tetragonal intermetallic ZrSc₃Fe₂Pd₂ (I4mm) by PET-OMat-S (machine-learned potential) => polycrystalline transverse sound velocity 2.571 km/s, Debye temperature Θ_D from the average sound velocity 335.1 K
orthorhombic intermetallic EuCa₂Zn₂ (Cmmm) by HISS => average volume per atom 33 Å³ per atom
monoclinic Po₃TeSe₈ (P2/m) by PET-MAD-S 1.6+D3(BJ) (machine-learned potential) => Hill-averaged shear modulus G_H 14.39 GPa, Hill-averaged Young's modulus 36.83 GPa, maximum zone-centre phonon frequency ω_max of the modelled cell 216.8 cm-1, mixing energy relative to TeSe₂ and PoSe₂ in the R-3m structure 0.396 meV atom⁻¹, Poisson's ratio from the Hill-averaged bulk and shear moduli 0.279
hexagonal zirconium palladium silicide ZrPd₃Si₂ (P6/mmm) by PET-OMat-S (machine-learned potential) => E_f -0.6 eV atom⁻¹